First-principles data

interstitial In in the amorphous film of an a-Ti0.50Si0.50/Si contact (site 1, 3 Ti and 6 Si neighbors, sample 11)
functional: a tunnelling model on r2SCAN (VASP, relaxed, spin orbit: False)
log base 10 of the area-specific contact resistance in Ω cm²: -8.60

Sn for Si in plane 3 (site 3, with 4 Si as neighbours) at a contact of amorphous Co0.50Si0.50 on Si, sample 2
functional: a tunnelling model on r2SCAN (VASP, relaxed, force limit: 0.01)
log base 10 of the area-specific contact resistance in Ω cm²: -8.85

Ga for Ge in the film (site 6, with 3 Ti, 1 Ge and 2 Si as neighbours) at a contact of amorphous Ti0.33(Si,Ge)0.67 on Si0.5Ge0.5, sample 3
functional: a tunnelling model on HSE06+SOC
log base 10 of the area-specific contact resistance in Ω cm²: -8.78

Sb_Si in the film at the a-Ti0.50Si0.50/Si interface (sample 14, site 4, neighbors: 5 Ti, 3 Si)
functional: a tunnelling model on r2SCAN (VASP, relaxed)
log base 10 of the area-specific contact resistance in Ω cm²: -9.27

Sb_Ge defect with 4 Ti, 1 Ge and 1 Si neighbours in amorphous Ti0.50(Si,Ge)0.50 at its contact with the Si0.5Ge0.5 substrate (site 9, wide sample 6)
functional: a tunnelling model on r2SCAN (VASP, relaxed, spin orbit: False)
log base 10 of the area-specific contact resistance in Ω cm²: -8.81

substitutional tin impurity at the amorphous-Ti0.50Si0.50-on-Si contact (sample 9, atomic plane 2, Si site 4, first shell of 2 Ti and 4 Si)
functional: a tunnelling model on HSE06+SOC
log base 10 of the area-specific contact resistance in Ω cm²: -9.10

S in a void on the film side of the a-Ti0.50(Si,Ge)0.50/Si0.5Ge0.5 interface (sample 10, site 3, coordinated by 3 Ti, 1 Ge and 3 Si)
functional: a tunnelling model on r2SCAN (our DFT code, unrelaxed)
log base 10 of the area-specific contact resistance in Ω cm²: -9.23

As_Si at the a-Ti0.50Si0.50/Si contact (plane 4, site 4, 4 Si neighbours, sample 9)
functional: a tunnelling model on HSE06+SOC
log base 10 of the area-specific contact resistance in Ω cm²: -9.47